Calculations on AlGe3La2Zn4 in #115 with DFT-r2SCAN yield an average volume of lanthanum atoms by Bader partitioning of 22.9 Å^3, an average volume of zinc atoms by Bader partitioning of 16.9 Å^3, an average volume of aluminum atoms by Bader partitioning of 15.0 Å^3 and an average volume of germanium atoms by Bader partitioning of 22.8 Å^3.